| Formula | Symmetry | Functional | Result |
|---|---|---|---|
| SrYAu₂Ga₂ | P3̄m1 | DFT-r2SCAN | V_zz at the Au nucleus 34.2 ×10²¹ V/m²; EFG asymmetry (Au) 0.00; Au NQCC (absolute value) 452 MHz; highest-frequency Au NQR line 226 MHz |
| Na₂Ag₂HgCl₆ | C2/m | r²SCAN+rVV10 | V_zz at the Hg nucleus -12.9 ×10²¹ V/m²; EFG asymmetry (Hg) 0.15; Hg NQCC (absolute value) 121 MHz; highest-frequency Hg NQR line 60.6 MHz |
| PtAuZn2 | P4/mmm | DFT-r2SCAN | V_zz at the Pt nucleus 14.4 ×10²¹ V/m²; EFG asymmetry (Pt) 0.00; V_zz at the Au nucleus 10.5 ×10²¹ V/m²; EFG asymmetry (Au) 0.00; Au NQCC (absolute value) 139 MHz; highest-frequency Au NQR line 69.4 MHz |
| PtCu₈Au₂ | Immm | DFT-r2SCAN | V_zz at the Pt nucleus -4.16 ×10²¹ V/m²; EFG asymmetry (Pt) 0.62; V_zz at the Au nucleus 9.78 ×10²¹ V/m²; EFG asymmetry (Au) 0.91; Au NQCC (absolute value) 129 MHz; highest-frequency Au NQR line 73.0 MHz |
| HgVTeO₆ | C2/c | DFT-r2SCAN | V_zz at the Hg nucleus -50.2 ×10²¹ V/m²; EFG asymmetry (Hg) 0.41; Hg NQCC (absolute value) 470 MHz; highest-frequency Hg NQR line 241 MHz |
| YMgAu₂Ga₂ | P3̄m1 | DFT-r2SCAN | V_zz at the Au nucleus 22.6 ×10²¹ V/m²; EFG asymmetry (Au) 0.00; Au NQCC (absolute value) 299 MHz |
| Sr₂Ca₃Pt₂ | C2/m | DFT-r2SCAN | V_zz at the Pt nucleus 9.21 ×10²¹ V/m²; EFG asymmetry (Pt) 0.26 |
| Mg₃Ir₂PtIn₃ | P6̄2m | DFT-r2SCAN | V_zz at the Ir nucleus 7.71 ×10²¹ V/m²; EFG asymmetry (Ir) 0.00 |
| Mg₈PtBi₂ | C2/m | DFT-r2SCAN | V_zz at the Pt nucleus -12.1 ×10²¹ V/m²; EFG asymmetry (Pt) 0.55 |
| Ca5Au2Zn | I4/mcm | DFT-r2SCAN | V_zz at the Au nucleus -10.4 ×10²¹ V/m²; EFG asymmetry (Au) 0.20; Au NQCC (absolute value) 138 MHz; highest-frequency Au NQR line 69.6 MHz |
| SrIr₄Ga₂Ge₄ | I4̄2m | DFT-r2SCAN | V_zz at the Ir nucleus -14.9 ×10²¹ V/m²; EFG asymmetry (Ir) 0.25 |
| NiRh₂PtAl₄ | R3̄m | DFT-r2SCAN | V_zz at the Pt nucleus 1.24 ×10²¹ V/m²; EFG asymmetry (Pt) 0.00 |